Simulation summary

DFT (PBEsol) predicts that the (010) facet of MoP2 in Cmc2_1 (11.1 Å thick layer) has a work function φ of 4.84 eV. SevenNet-l3i5 (machine-learned potential) predicts that the (110) surface of VPtSi in F-43m (8.2 Å film) has a specific surface energy of 1.40 J m-2. rev-vdW-DF2 predicts that a free-standing 2D crystal of AlB5N6 in Cm (2-layer slab) has an energy of cleavage of 0.60 J m-2. DFT (r2SCAN) gives the (110) facet of Mo6C5 in C2/m (8.8 Å thick layer) a work function φ of 3.98 eV.